Calculated properties

| crystal | system | method | remark | transition-state energy (relative to the separated reactants) [eV] | activation barrier (from the adsorbed state) [eV] |
|---|---|---|---|---|---|
| amorphous SiO₂ surface bearing 4.1 OH groups per nm² | reaction O-[C3H9Si]* + MoF6 → O-MoF5* + [C3H9Si]F at a full inhibitor layer of (dimethylamino)trimethylsilane (bound by SiMe3(NMe2) + H* → SiC3H9* + C2H7N; 2.8 per nm²), less one molecule per cell,, supercell area of 1.45 nm² | r2SCAN+rVV10 | not checked against measurements; an unconfirmed saddle; one patch of a glass that a learned potential made; the slab has a lower form | 1.05 | 1.46 |